Calculated properties

crystal & space group & system & theory & calculated direct gap E_g,dir [eV] \\
\hline
CuAlGaS₃Br & Cm & sheared by +3% between the [001] and [010] axes & PBEsol & 1.168 \\